First-principles data

r2SCAN predicts that ScMgPdCu [F-43m] has a plasma frequency of 6.44 eV, a rms Fermi velocity of 6.56 ×10⁵ m/s and a resistivity times mean free path of 8.29 ×10⁻¹⁶ Ω m².

r2SCAN predicts that Ce2UNpN4 [P2/m] has a plasma frequency of 1.42 eV, a rms Fermi velocity of 1.21 ×10⁵ m/s, a resistivity times mean free path of 33.0 ×10⁻¹⁶ Ω m², a lowest plasma frequency of 1.37 eV, a highest plasma frequency of 1.46 eV and a resistivity times mean free path along best axis of 29.2 ×10⁻¹⁶ Ω m².